With harmonic transition-state theory on RPBE//rev-vdW-DF2, we obtain for the reaction Ru(cymene)(chd)* + O* → Ru(chd)* + cyclo[C(CH(CH3)2)CHCHC(CH3)(O)CHCH]* on Ru(10-15) (chd: 1,3-cyclohexadiene, cymene: p-cymene) (remark: the barrier may be far too high, as the path may not begin at the reactant's lowest pose) a common logarithm of the rate constant of the forward reaction in s⁻¹ per site, at 200 °C and unit coverages of -20.8, a common logarithm of the rate constant of the forward reaction in s⁻¹ per site, at 300 °C and unit coverages of -14.9, a common logarithm of the rate constant of the forward reaction in s⁻¹ per site, at 400 °C and unit coverages of -10.8 and a log10(k_rev/s⁻¹) at 300 °C, per site at unit coverages of -8.2. With harmonic transition-state theory on r2SCAN+rVV10//rev-vdW-DF2, we obtain for the reaction Mo(CH2CHCH2)Cp(CO)2* → Mo(CH2CHCH2)(CO)2* + (Cp)* on Mo(110) precovered with 4.6 NH per nm² (1.75 nm² cell) (remark: the same calculation in rev-vdW-DF2 missed its lab check on clean surfaces' barriers; a lower path may have been missed; only an estimate, as no saddle converged; may be too fast, as any rise to the separated fragments isn't counted; DFT didn't follow the whole path) a decadic logarithm of the forward rate coefficient in s⁻¹ at 200 °C of -10.6, a decadic logarithm of the forward rate coefficient in s⁻¹ at 300 °C of -6.4, a decadic logarithm of the forward rate coefficient in s⁻¹ at 400 °C of -3.5 and a log10(sr) at 300 °C, with sr the reactive sticking coefficient without blocking by the layer of 0.0.